| Crystal | Symmetry | System | Theory | Remark | E_f [eV] |
|---|---|---|---|---|---|
| orthorhombic Al5GaAsP5 | #25 | neutral phosphorus-on-aluminum antisite defect (next to 1 As and 3 P), 24-site supercell, all Δμ = 0 relative to the elemental phases | PBE+D3(BJ) | doubtful: it includes the strain energy of another functional's geometry | 2.8 |
| orthorhombic W3NbS8 | #25 | neutral tungsten-site vacancy (site 3 of 3), 24-site supercell, all Δμ = 0 relative to the elemental phases | LDA | doubtful: it includes the strain energy of another functional's geometry | 6.5 |
| orthorhombic Al2Ga3AsSb4 | #44 | neutral gallium-on-aluminum antisite defect (next to 2 As and 2 Sb), 50-site supercell, all Δμ = 0 relative to the elemental phases | r2SCAN+D3(BJ) | doubtful: it includes the strain energy of another functional's geometry | 0.2 |
| Ga3AlN3P | P3m1 | neutral N vacancy (site 3 of 3), 32-atom cell, from the pure elements | SevenNet-l3i5 (machine-learned potential) | - | 2.9 |
| orthorhombic Al2GaBN4 | #39 | neutral native nitrogen interstitial, 32-site supercell, all Δμ = 0 relative to the elemental phases | MS2 | doubtful: it includes the strain energy of another functional's geometry | 3.6 |
| tetragonal CSi3 | #115 | neutral carbon-site vacancy, 32-atom supercell, C-rich conditions | GGA-PBE | - | 1.1 |
| rhombohedral Nb2CN | #166 | neutral carbon-site vacancy, 28-site supercell, all Δμ = 0 relative to the elemental phases | GGA-PBEsol | - | 1.0 |
| trigonal TiHf2CN2 | #156 | neutral hafnium-site vacancy (next to 6 N), 24-site supercell, all Δμ = 0 relative to the elemental phases | PET-MAD-S 1.6 (machine-learned potential) | - | 3.2 |
| A15 Mo3Si | - | neutral silicon-site vacancy, 32-atom supercell, Si-rich conditions | LDA | - | 3.7 |
| trigonal InAl2Ga3N3P3 | #157 | neutral nitrogen-site vacancy, 36-site supercell, all Δμ = 0 relative to the elemental phases | GGA-PBE | - | 2.2 |
| hexagonal Al3ScC3 | #194 | neutral aluminum-site vacancy (3-fold site), 42-site supercell, all Δμ = 0 relative to the elemental phases | SevenNet-0 (machine-learned potential) | - | 5.0 |
| monoclinic SnGeSiN4 | #11 | neutral germanium-site vacancy, 28-site supercell, all Δμ = 0 relative to the elemental phases | r²SCAN | doubtful: it includes the strain energy of another functional's geometry | 9.2 |
| tetragonal AlGaIn2P4 | #82 | neutral indium-on-aluminum antisite defect, 32-site supercell, all Δμ = 0 relative to the elemental phases | r2SCAN+D3(BJ) | doubtful: it includes the strain energy of another functional's geometry | 0.9 |
| trigonal Ga2In2SSe3 | #156 | neutral sulfur-on-selenium antisite defect (site 1 of 3), 32-atom supercell at -0.5% equibiaxial strain parallel to (0001), pure elements as reservoirs | revPBE+D3(BJ) | doubtful: it includes the strain energy of another functional's geometry | -0.4 |
| tetragonal Co2CeSi2 | #139 | neutral cobalt-on-cerium antisite defect, 25-site supercell, all Δμ = 0 relative to the elemental phases | RPBE | doubtful: it includes the strain energy of another functional's geometry | 3.1 |
| hexagonal Ga2TeSe | #187 | neutral selenium-site vacancy, 32-site supercell, all Δμ = 0 relative to the elemental phases | LDA | doubtful: it includes the strain energy of another functional's geometry | 3.2 |
| hexagonal Mo3WN4 | #187 | neutral molybdenum-on-tungsten antisite defect, 32-site supercell, all Δμ = 0 relative to the elemental phases | rev-vdW-DF2 | doubtful: it includes the strain energy of another functional's geometry | -0.2 |
| tetragonal HgCuZr4 | #123 | neutral zirconium-on-mercury antisite defect, 24-site supercell, all Δμ = 0 relative to the elemental phases | GGA-PBEsol | doubtful: it includes the strain energy of another functional's geometry | 1.0 |
| rhombohedral Pt4Os | #166 | neutral osmium-site vacancy, 35-atom supercell, Pt-rich conditions | GGA-PBEsol | - | 1.4 |
| rhombohedral Sn2CuAuNi4 | #166 | neutral nickel-site vacancy (next to 1 Au, 3 Cu, 6 Ni and 4 Sn), 32-site supercell, all Δμ = 0 relative to the elemental phases | r2SCAN+rVV10 | - | 0.0 |
| monoclinic Ti5C2N3 | #12 | neutral nitrogen-site vacancy (site 2 of 2), 30-site supercell, all Δμ = 0 relative to the elemental phases | PET-OMat-S (machine-learned potential) | - | 2.7 |
| monoclinic TiHfO4 | #4 | neutral oxygen-site vacancy (site 3 of 4), 24-site supercell, all Δμ = 0 relative to the elemental phases | vdW-DF | doubtful: it includes the strain energy of another functional's geometry | 5.8 |
| hexagonal Re | #194 | neutral monovacancy (site 1 of 2), 36-site supercell, all Δμ = 0 relative to the elemental phases | LDA | doubtful: it includes the strain energy of another functional's geometry | 4.4 |
| trigonal HgCdTe2 | #156 | neutral cadmium-site vacancy, 36-site supercell, all Δμ = 0 relative to the elemental phases | PET-OMat-S (machine-learned potential) | - | 2.0 |